Formula  Case  Functional  Remark  Stable charge state for E$_{F}$ from E$_{V}$ to E$_{C}$ in In$_{0.5}$Ga$_{0.5}$As [e]
ordinary near-interface As–As bond in Al$_{2}$O$_{3}$/In$_{0.5}$Ga$_{0.5}$As(001) (As-terminated substrate)  1.2 Å into the In0.5Ga0.5As from interface 1, the upper As-terminated (001) face of In0.5Ga0.5As against Al2O3, at a site bonded to 1 As + 1 Ga + 1 In  r2SCAN  one site in one model; shallow levels aren't counted  0.00